First-principles data

MgCd2Zn2O5 (space group Cm), Fe substituting for Zn (site 2 of 2), 1 in 6 by WC (remark: doubtful: it includes the strain energy of another functional's geometry) -> energy of substitution 0.8 eV
Rh₇Sn (space group Fm-3m), Pb on the Sn site (Pb_{Sn}), 1 out of 4 by r²SCAN+SOC -> energy of substitution 1.5 eV
Cu3Au-type PdCu₃, Ru on the Pd site (Ru_{Pd}), 1 out of 8 by DFT-PBEsol -> energy of substitution 1.8 eV
Sc₄Rh₇Ge₆ (space group Im-3m), Ga on the Ge site (Ga_{Ge}), 1 out of 12 by DFT-PBEsol -> energy of substitution 0.4 eV
L12 TiAl₃, In on the Ti site (In_{Ti}), 1 out of 8 by BEEF-vdW -> energy of substitution 3.1 eV
Sn₂PtS₆ (space group C2/m), Cl on the S site (Cl_{S}) (next to 1 Pt and 2 Sn), 1 out of 18 by DFT (LDA) (remark: doubtful: it includes the strain energy of another functional's geometry) -> energy of substitution 0.1 eV
CaYSn2 (space group P4/mmm), Ge substituting for Sn, 1 in 16 by r²SCAN+D3(BJ)-ATM+SOC (remark: doubtful: it includes the strain energy of another functional's geometry) -> energy of substitution 0.3 eV
CdGa₂SnO₆ (space group C2/c), In on the Sn site (In_{Sn}), 1 out of 4 by DFT-PBEsol -> energy of substitution 2.2 eV
Pd₃Ag₇ (space group P-1), Cd on the Ag site (Cd_{Ag}) (site 3 of 4), 1 out of 21 by DFT (r2SCAN) -> energy of substitution -0.6 eV
Pd₃InAs (space group P1), Ag on the In site (Ag_{In}) (site 1 of 2), 1 out of 6 by hybrid DFT (HSE06) (remark: doubtful: it includes the strain energy of another functional's geometry) -> energy of substitution 1.4 eV
Ba2YbNbO6 (space group Fm-3m), S substituting for O, 1 in 18 by DFT (r2SCAN) -> energy of substitution 3.8 eV
chalcopyrite CuAlS₂, Fe on the Al site (Fe_{Al}), 1 out of 8 by DFT-PBEsol -> energy of substitution 2.2 eV
Ti₂Ag (space group I4/mmm), In on the Ti site (In_{Ti}), 1 out of 18 by optPBE-vdW -> energy of substitution 0.1 eV
Mg₃TaPd₄ (space group P4/mmm), vanadium on the Ta site, 1 out of 4 by DFT (r2SCAN) -> energy of substitution 0.1 eV
CdHgZn2Se4 (space group P1), In substituting for Zn (site 2 of 2), 1 in 8 by DFT (LDA) -> energy of substitution 0.8 eV
Zr₃CAs (space group Cmcm), Al on the As site (Al_{As}), 1 out of 6 by DFT (r2SCAN) -> energy of substitution 2.5 eV